Calculated properties

| Compound | Space group | Functional | Shear modulus [GPa] | Young's modulus [GPa] |
|---|---|---|---|---|
| W11Cr5 | Pm | DFT-r2SCAN | 136 | 346 |
| Tl2CaSe2 | R-3m | r2SCAN+rVV10 | 17 | 42 |